{"formula": "gas-phase dissociative ionization e⁻ + CoH(chd) → CoH + chd⁺ + 2 e⁻", "case": "chd: 1,3-cyclohexadiene", "xc": "PBE0-D3(BJ)//ωB97X-D3(BJ)", "remark": "not checked against measurements", "thermodynamic threshold (T = 0 K) [eV]": 9.52}
{"formula": "MoSCl⁻ + Cl dissociation channel of electron attachment to an isolated MoSCl2 molecule", "xc": "CCSD(T)//ωB97X-D3(BJ)", "remark": "not checked against measurements; some of this molecule's thresholds have a large triples correction", "thermodynamic threshold (T = 0 K) [eV]": 2.17}
{"formula": "gas-phase DEA pathway of W(CO)5(N2) with W(CO)4(N2)⁻ as the ionic fragment and CO as the neutral fragment", "xc": "ωB97M-V//ωB97X-D3(BJ)", "remark": "not checked against measurements", "thermodynamic threshold (T = 0 K) [eV]": -0.04}
{"formula": "reaction ScFCl2(g) + e⁻ → ScCl2⁺(g) + F(g) + 2e⁻", "xc": "ωB97M-V//ωB97X-D3(BJ)", "remark": "not checked against measurements", "thermodynamic threshold (T = 0 K) [eV]": 13.85}
{"formula": "gas-phase dissociative ionization e⁻ + Ge(OMe)2 → Ge(OMe)⁺ + OCH3 + 2 e⁻", "xc": "r2SCAN-D4//ωB97X-D3(BJ)", "remark": "not checked against measurements", "thermodynamic threshold (T = 0 K) [eV]": 10.34}
{"formula": "Ge(OH)3⁻ + F dissociation channel of electron attachment to an isolated GeF(OH)3 molecule", "xc": "CCSD(T)//ωB97X-D3(BJ)", "remark": "not checked against measurements", "thermodynamic threshold (T = 0 K) [eV]": 3.09}
{"formula": "the gas-phase dissociative electron attachment e⁻ + GeF(NH2)3 → Ge(NH2)3 + F⁻", "xc": "CCSD(T)//ωB97X-D3(BJ)", "remark": "not checked against measurements", "thermodynamic threshold (T = 0 K) [eV]": 2.37}
{"formula": "the gas-phase dissociative electron attachment e⁻ + Nb(SH)4 → Nb(SH)3⁻ (rearranged) + SH", "xc": "CCSD(T)//ωB97X-D3(BJ)", "remark": "not checked against measurements", "thermodynamic threshold (T = 0 K) [eV]": 0.17}
{"formula": "Cl⁻ production by DEA to gas-phase HfCl3Br with HfCl2Br as the neutral fragment", "xc": "CCSD(T)//ωB97X-D3(BJ)", "remark": "not checked against measurements", "thermodynamic threshold (T = 0 K) [eV]": 1.67}
{"formula": "the gas-phase dissociative ionization e⁻ + AsCl2(OtBu) → AsCl2 + OtBu⁺ (rearranged) + 2 e⁻", "xc": "ωB97M-V//ωB97X-D3(BJ)", "remark": "not checked against measurements", "thermodynamic threshold (T = 0 K) [eV]": 8.94}
{"formula": "gas-phase dissociative electron attachment e⁻ + SiMe2Cl → SiMeCl⁻ + CH3", "xc": "CCSD(T)//ωB97X-D3(BJ)", "remark": "not checked against measurements", "thermodynamic threshold (T = 0 K) [eV]": 1.53}
{"formula": "electron-attachment-induced dissociation of gaseous SnBr into Br⁻ and a neutral tin atom", "xc": "B2GP-PLYP-D3(BJ)//ωB97X-D3(BJ)", "remark": "not checked against measurements; an atom's spin-orbit lowering may be too small", "thermodynamic threshold (T = 0 K) [eV]": 0.15}
{"formula": "the gas-phase dissociative ionization e⁻ + Ni(O2CH) → Ni⁺ + O2CH + 2 e⁻", "xc": "r2SCAN-D4//ωB97X-D3(BJ)", "remark": "not checked against measurements", "thermodynamic threshold (T = 0 K) [eV]": 12.10}
{"formula": "gas-phase dissociative electron attachment e⁻ + AlMe(OH)2 → AlMe(OH) + OH⁻", "xc": "B2GP-PLYP-D3(BJ)//ωB97X-D3(BJ)", "remark": "not checked against measurements", "thermodynamic threshold (T = 0 K) [eV]": 3.78}
{"formula": "gas-phase dissociative ionization e⁻ + SiMe3(SH) → SiMe2(SH)⁺ + CH3 + 2 e⁻", "xc": "B2GP-PLYP-D3(BJ)//ωB97X-D3(BJ)", "remark": "not checked against measurements", "thermodynamic threshold (T = 0 K) [eV]": 10.01}
{"formula": "gas-phase reaction e + CrF → Cr⁺ + F + 2e", "xc": "B2GP-PLYP-D3(BJ)//ωB97X-D3(BJ)", "remark": "not checked against measurements", "thermodynamic threshold (T = 0 K) [eV]": 11.59}
{"formula": "gas-phase dissociative electron attachment e⁻ + Hhfac → CF3C(O)CHC(CF2)OH + F⁻", "case": "parent molecule: hexafluoroacetylacetone (enol)", "xc": "PBE0-D3(BJ)//ωB97X-D3(BJ)", "remark": "not checked against measurements", "thermodynamic threshold (T = 0 K) [eV]": 1.37}
{"formula": "gas-phase dissociative electron attachment e⁻ + NMe2Pr → nPr⁻ + NMe2", "case": "parent molecule: N,N-dimethylpropylamine", "xc": "CCSD(T)//ωB97X-D3(BJ)", "remark": "not checked against measurements", "thermodynamic threshold (T = 0 K) [eV]": 3.35}
{"formula": "gas-phase dissociative ionization e⁻ + Pt(acac)2 → Pt(acac)⁺ + acac + 2 e⁻", "case": "acac: acetylacetonato", "xc": "r2SCAN-D4//ωB97X-D3(BJ)", "remark": "not checked against measurements", "thermodynamic threshold (T = 0 K) [eV]": 11.86}
{"formula": "gas-phase dissociative electron attachment e⁻ + nBuNH2 → NH2CH2CH2⁻ + C2H5", "case": "parent molecule: butylamine", "xc": "B2GP-PLYP-D3(BJ)//ωB97X-D3(BJ)", "remark": "not checked against measurements", "thermodynamic threshold (T = 0 K) [eV]": 3.44}
{"formula": "formation of the HfCl2⁺/OH⁻ ion pair in electron collisions with free HfCl2(OH) molecules", "xc": "r2SCAN-D4//ωB97X-D3(BJ)", "remark": "not checked against measurements", "thermodynamic threshold (T = 0 K) [eV]": 11.55}
{"formula": "gas-phase electron-impact dissociative ionization GeH(CF3) + e⁻ → CF3⁺ + GeH + 2e⁻", "xc": "B2GP-PLYP-D3(BJ)//ωB97X-D3(BJ)", "remark": "not checked against measurements", "thermodynamic threshold (T = 0 K) [eV]": 11.72}
{"formula": "Br⁻ production by DEA to gas-phase TaO2Br with TaO2 as the neutral fragment", "xc": "ωB97M-V//ωB97X-D3(BJ)", "remark": "not checked against measurements", "thermodynamic threshold (T = 0 K) [eV]": 0.70}
{"formula": "the gas-phase dissociative ionization e⁻ + ZnCpCl → ZnCl⁺ + Cp + 2 e⁻", "xc": "ωB97M-V//ωB97X-D3(BJ)", "remark": "not checked against measurements", "thermodynamic threshold (T = 0 K) [eV]": 11.80}